Calculated properties

Task: estimate the r2SCAN result for an In atom (bonded to 5 O at 2.09 to 2.22 Å) in amorphous InGaZnO4 (defect-free, quenched sample 5) (remark: such values missed their lab check, which had only other elements; a learned potential made the glass).
Answer: ¹¹⁵In quadrupolar coupling constant C_Q 271 MHz and electric field gradient asymmetry parameter 0.82